We ran PBEsol on the (100) face of Au8Zn2Sn in C2/m, No. 12 (14.1 Å thick film) and found that its work function is 4.78 eV.
When Mg2Pd4In3 in P-3m1, No. 164 is calculated with vdW-DF2 (remark: doubtful: it includes the strain energy of another functional's geometry), the energy of formation is -0.38 eV per atom.
When a sheet of BiTeCl in P63mc (1 layer) is calculated with LDA (remark: doubtful), the ionization potential is 6.15 eV.
We ran r2SCAN on a neutral V(S) center (next to 1 Hf and 2 Re) in HfRe3S4Te4 in R3m, No. 160 (24-site supercell) and found that its density of states within about 0.4 eV of the Fermi level is 0.499 states/eV per atom.
We ran r2SCAN on a W(Mo) center (next to 6 Mo and 2 Ta) in TaMo8 in I4/mmm, No. 139 (1/24 substitution) and found that its density of states within about 0.4 eV of the Fermi level is 0.531 states/eV per atom.
When a Zr(Hf) center (site 2 of 4) in Hf7TiC8 in R-3m, No. 166 (1/21 substitution) is calculated with r2SCAN, the lattice constant a is 3.261 Å, the lattice constant c is 63.75 Å, the mean distance from the doped site to its 6 nearest neighbours is 2.327 Å and the change in volume per atom is 0.197 %.
We ran r2SCAN on the (001) face of Rb2K2OBr2 in I4/mmm, No. 139 (8.6 Å thick film) and found that its surface energy is 0.09 J/m².
When a free-standing 2D crystal of InClBr2 in P1, No. 1 (2 monolayers) is calculated with r2SCAN+rVV10, the electron affinity is 4.16 eV.
When Cd substituting for Mg in Mg2Au9Ag in P4/mmm (1 in 4) is calculated with PBEsol, the substitution energy is 1.10 eV.
We ran HSE06 on the (001) face of NpS2 in P4/nmm, No. 129 (22.4 Å thick film) and found that its calculated band gap is 0.00 eV.
When a (11-20) thin film of LaHg2 (slab thickness of about 8 Å) is calculated with PBEsol, the lattice constant a is 3.486 Å, the lattice constant b is 8.675 Å, the mean distance to the nearest neighbour is 3.062 Å and the height between the outermost atoms is 5.322 Å.
When CdHg3ZnTe5 in Imm2, No. 44 is calculated with HSE06, the energy of formation is -0.40 eV per atom.